Computed values

1. Au6Cu5In (P2/m): HSE DOS within ~0.4 eV of EF 0.234 states/eV per atom
2. Sc2RhPd (Immm): GGA-PBEsol bulk modulus 138 GPa
3. Ta4GaTeSe3S4 (R3m): PET-MAD-S 1.6 (machine-learned potential) (remark: doubtful: the cell and its end members may not have kept one structure) energy of mixing ΔE_mix (reference states: Ta4GaTe4S4 and Ta4GaSe4S4, both in space group F-43m) 6.159 meV per atom
4. Br2ICl (C2/m): rev-vdW-DF2 average volume per atom 32.0 A^3/atom
5. Pb2Cd2SnS5 (R-3m), F substituting for S (next to 3 Cd and 3 Pb), 1 in 20: HSE (remark: doubtful: the cells may differ in a second way, such as a distortion that only some of them made, so their differences needn't come from the stated change) calculated largest Eg near the Fermi energy 1.417 eV
6. Sc2ZrO(10-10) (P63/mmc), 5.4 Å film: r²SCAN WF 3.18 eV
7. ZnPS3, 2D sheet: HSEsol ionisation energy 7.07 eV
8. ilmenite-type SnTiO3, 2D sheet, 1 layer: HSE EA 2.77 eV
9. ordered Si0.5Ge0.5S (Cm): r²SCAN+D3(BJ) calculated VBM–CBM gap 0.23 eV
10. Sn2Se3(001) (Pnma), 14.3 Å film: HSE (remark: doubtful: it includes the strain energy of another functional's geometry) specific surface energy 0.04 J m-2
11. SrGe2IBr5 (Cm): r²SCAN+rVV10 mean nearest-neighbour (NN) distance of bromine for a coordination number of 3 2.902 angstrom, mean nearest-neighbour (NN) distance of iodine for a coordination number of 3 3.070 angstrom
12. Sc3Ru3BP2(10-10) (P-62m), 5.6 Å film: HSE12s (remark: doubtful: it includes the strain energy of another functional's geometry) specific surface energy 2.35 J m-2
13. Sr4PSbI2 (P2/m): r²SCAN bulk modulus 27 GPa
14. BaZrO3 (Imma), tantalum atom occupying a zirconium lattice site (TaZr), 1 in 8: HSE (remark: doubtful) total magnetization of the cell 0.000 μB, max. atomic spin moment ms 0.000 μB
15. RbCuMnTeS (C2221): HSE (remark: not the ground state) crystal density 4.521 g/cm^3, average nearest-neighbor distance ⟨dNN⟩ 2.734 angstrom, lattice parameter a 6.079 angstrom, lattice constant b 14.82 angstrom, lattice parameter c 5.930 angstrom, mean nearest-neighbour (NN) distance of tellurium for a coordination number of 4 2.744 angstrom
16. Ti4C2PSe (P-6m2): r²SCAN formation energy from the elements -1.21 eV per atom
17. Co3Pt3Ni2(100) (Immm), 5.4 Å film: r²SCAN magnetization M 1.12 μB per atom
18. Ba2AgSbO6 (I4/m): GGA-PBEsol bulk modulus 111 GPa
19. CrNi2(001) (I4/mmm), 5.3 Å film: MEAM (force field) specific surface energy 1.79 J m-2
20. 1T-ZrTe2, vanadium atom occupying a zirconium lattice site, 1 in 9: rev-vdW-DF2 DOS within ~0.4 eV of EF 0.398 states/eV per atom, spin polarization near the Fermi level 22.15 %, total magnetization of the cell 1.575 μB, max. atomic spin moment ms 1.572 μB
21. SrCa2As2 (P-3m1), bismuth atom occupying a calcium lattice site (BiCa), 1 in 12: r²SCAN ΔE_sub 2.73 eV
22. K2Pd2CoS4(110) (Fmmm), 7.9 Å film: DFT-LDA WF 4.36 eV
23. La2OS2(010) (Cmc21), 7.6 Å film: HSE calculated VBM–CBM gap 3.02 eV
24. Ni2AuCu (I-4m2): DFT-LDA (remark: doubtful: it includes the strain energy of another functional's geometry) formation energy from the elements 0.10 eV per atom
25. Au6Cu7 (R-3m): BEEF-vdW DOS within ~0.4 eV of EF 0.305 states/eV per atom
26. BaSr4Ca4 (I4/mmm), lanthanum atom occupying a strontium lattice site (LaSr), 1 in 12: HSE ΔE_sub 0.49 eV
27. Au2GeSb(11-20) (R-3m), 7.9 Å film: DFT-LDA (remark: doubtful: it includes the strain energy of another functional's geometry) specific surface energy 0.83 J m-2
28. Cs2PoCl2Br4 (I4/mmm), antimony atom occupying a polonium lattice site (SbPo), 1 in 4: N12 total magnetization of the cell 1.003 μB, max. atomic spin moment ms 0.159 μB
29. SbSeCl (R-3m), 2D sheet, 3 layers: HSE06+D3 (remark: doubtful) EA 5.22 eV
30. KBr3(001) (P-1), 7.0 Å film: r²SCAN EA 3.89 eV
31. A15 Ta3Sn: GGA-PBEsol DOS within ~0.4 eV of EF 0.974 states/eV per atom
32. ordered Mg0.125Cd0.5Zn0.375S (P3m1), antimony atom occupying a sulfur lattice site (SbS) (site 5 of 8), 1 in 24: GGA-PBEsol (remark: doubtful: the moment doesn't fit the electron count, so bands are partly filled on this k-mesh) total magnetization of the cell 0.750 μB, max. atomic spin moment ms 0.168 μB